Calculated properties

1. BeKH3 (space group Pnma): r²SCAN E_form -0.31 eV atom⁻¹
2. NiBO3 (space group R-3): HSE06 theoretical band gap Eg 1.47 eV